{"formula": "GaAs", "case": "Bi-on-Ga substitution, net charge 0 e", "xc": "r²SCAN", "remark": "such values missed their lab check, which had only other elements; one k-point can split like atoms by about 0.3 eV", "initial-state contribution to the Ga 2p XPS binding-energy shift from the pristine crystal, averaged over 11 atoms 4.1 Å from the defect centre [eV]": -0.02}
{"formula": "GaN", "case": "complex formed by a Li-on-Ga substitution and interstitial H, net charge -1 e", "xc": "r²SCAN", "remark": "such values missed their lab check, which had only other elements", "initial-state contribution to the Ga 2p XPS binding-energy shift from the pristine crystal, averaged over 3 atoms 3.1 Å from the defect centre [eV]": -0.20, "initial-state contribution to the Ga 2p XPS binding-energy shift from the pristine crystal, averaged over 5 atoms 3.2 Å from the defect centre [eV]": -0.61, "initial-state contribution to the Ga 2p XPS binding-energy shift from the pristine crystal, averaged over 3 atoms 3.4 Å from the defect centre [eV]": -0.54}